First-principles data

formula, case, theory, remark, result
amorphous InGaZnO4 with 6.9 OH groups per square nanometer, "reaction O-H* + O-MoO2Cl* → (O)2MoO2* + HCl (later ligand exchange; following O-H* + MoO2Cl2 → O-MoO2Cl* + HCl; the grafted Mo is bonded to one O and one OH of the surface), slab model with a 1.16 nm² lateral cell", transition-state theory on RPBE//r2SCAN+rVV10, r2SCAN+rVV10 missed its lab check on barriers; one patch of a glass that a learned potential made; the products lie above the transition state, "log₁₀ of the first-order rate constant for barrier crossing at 100 °C, in s⁻¹ 8.8; log₁₀ of the first-order rate constant for barrier crossing at 200 °C, in s⁻¹ 9.5; log₁₀ of the first-order rate constant for barrier crossing at 300 °C, in s⁻¹ 10.0; log₁₀ of the first-order rate constant for barrier crossing at 400 °C, in s⁻¹ 10.4"
Σ17 [1-10] symmetric tilt grain boundary on the (334) plane of diamond-type Si, -, PBEsol, "from thin grains and few k-points, so it can be tenths of an eV off; may depend on the cell's size", theoretical energy gap 0.53 eV
N on O's site in amorphous Ga-Zn oxide (Ga:Zn = 5:1), "at an O site originally bonded to Ga at 1.90 Å, Ga at 1.92 Å, Zn at 2.01 Å, Zn at 2.12 Å", HSE06 (relaxed in HSE06), "a learned potential made the glass; not checked against measurements, and a related check on crystals missed; one site in one model", trap depth Ec − Et (+1/0) 1.38 eV; trap depth Ec − Et (0/−1) 1.76 eV; trap level Et − Ev (+1/−1) 1.86 eV; trap level Et − Ev (+1/0) 2.05 eV; trap level Et − Ev (0/−1) 1.67 eV
AlH2(CH3) adsorbate on the Al/Co-terminated CoAl(110) facet, -, r2SCAN+rVV10//rev-vdW-DF2, the same calculation in rev-vdW-DF2 missed its lab check on binding energies; the slab's lower magnetic state isn't used, "G_ads (harmonic), 10 Pa, 200 °C -3.01 eV; G_ads (harmonic), 10 Pa, 300 °C -2.77 eV; G_ads (harmonic), 10 Pa, 400 °C -2.54 eV"
electron-attachment-induced fragmentation of vapor-phase RhBr(CO) into Rh(CO)⁻ and neutral Br, -, PBE0-D3(BJ)//ωB97X-D3(BJ), not checked against measurements, thermochemical reaction threshold ΔE(0 K) 1.72 eV
amorphous Ga-Zn-O with Ga:Zn = 1:1, "O atom (neighbours Ga at 1.81 Å (which has 4 O), Ga at 1.93 Å (5 O), Zn at 1.94 Å (4 O)), melt-quench model no. 2, without defects", r2SCAN, not checked against measurements; a learned potential made the glass, initial-state chemical shift of the O 1s binding energy from its mean in the defect-free film -0.39 eV
cleavage of the Si–Cl bond in SiH3-Cl by aqueous HF, "associative pathway, 3 additional explicit waters, etchant concentration 1 mol/L", PBE0-D3(BJ)/SMD//B3LYP-D4, this method missed its lab check, "ΔGRC relative to isolated reactants (T = 25 °C) 24.3 kJ/mol; free energy of TS1 with respect to the isolated reactants at 25 °C (Si–F formation with 2 H transfers) 26.8 kJ/mol; ΔG(INT) vs. separated reactants (adduct, 25 °C) 12.5 kJ/mol; ΔGPC relative to isolated reactants (T = 25 °C) -7.8 kJ/mol"
gaseous Zr(NEt2), name: (diethylamido)zirconium, B2GP-PLYP-D3(BJ)//ωB97X-D3(BJ), not checked against measurements; a ground state's spin is unsure; spin-contaminated; an electronic state is unsure, AEA 0.33 eV
bare Mo(110), "H2 adsorbed on a full inhibitor layer of hexanethiol (bound by HexSH → C6H13* + S* + ½ H2; 2.6 per nm²), 1.54 nm² cell, gas at 10 Pa", transition-state theory on r2SCAN+rVV10, this method missed its lab check on layers' densities and losses, "log₁₀ of the equilibrium fractional surface coverage of the undissociated molecule at 250 °C, reactions excluded -7.4"
I* on Ni(111), -, detailed balance with unit sticking on rev-vdW-DF2, this method missed its lab check on binding energies, log10(k_des/s⁻¹) at 200 °C -19.5; log10(k_des/s⁻¹) at 300 °C -13.6; log10(k_des/s⁻¹) at 400 °C -9.5
polar Pca2₁ HfO2 containing Lu on 6.25% of cation sites together with compensating O-site vacancies on 1.56% of O sites, "fully relaxed Hf30Lu2O63 supercell, one special quasi-random structure", r2SCAN+rVV10, -, "average dynamical charge of Lu, Born (transverse) 3.84 e; average dynamical charge of Hf, Born (transverse) 5.17 e; average dynamical charge of O, Born (transverse) -2.58 e"
amorphous indium gallium zinc oxide with an atomic ratio of In:Ga:Zn = 10:1:1, "O atom (bonded to 3 In and 1 Zn; 3.89 Å from the defect) at an O vacancy (charge +2; the missing O was bonded to 3 In and 1 Zn; nearest metals In at 2.5 Å, In at 2.5 Å, In at 2.6 Å, Zn at 2.7 Å and In at 3.3 Å)", HSE06 on r2SCAN geometries, such values missed their lab check; a learned potential made the glass, ¹⁷O C_Q 1.90 MHz
adsorbate-free MgO(100), "etch step SOCl2(g) → Cl (on 1 Mg) + SOCl (on 2 Mg and 1 O) (SOCl2 breaking its S-Cl bond), simulation box with 1.41 nm² in-plane area", r2SCAN+rVV10, charges from the smooth valence density, "Bader charge QB (reacting Mg, TS) 1.68 e; Bader charge QB (reacting O, TS) -1.33 e; Bader charge QB (reacting S, TS) 1.68 e; Bader charge QB (reacting Cl, TS) -0.60 e"
Ce-doped polar orthorhombic HfO2 (Pca2₁) with Ce on 6.25% of cation sites, "(001) film, equibiaxial strain +2%, one SQS realization (Hf30Ce2O64), lowest unconstrained path found for polarization switching in 32 f.u.", HSE06 on r2SCAN+rVV10 geometries, -, theoretical bandgap energy (at the transition state) 3.92 eV
F-covered bixbyite In2O3(111) with 3.4 F atoms per nm², "reaction In(HCOO)* + F* + HCOOH(g) → In(HCOO)2* + HF(g) at a top In atom (originally bonded to 3 O and 3 F), periodic surface cell, 1.78 nm² in area", HSE06-D3(BJ)//r2SCAN+rVV10, not checked against measurements; a state may be metastable, reaction energy of the ligand's uptake -0.05 eV
gaseous Si(NEt2)(OMe)3, name: (diethylamino)trimethoxysilane, r2SCAN-D4//ωB97X-D3(BJ), not checked against measurements, IP_vert 7.89 eV; adiabatic ionisation potential (AIP) 7.24 eV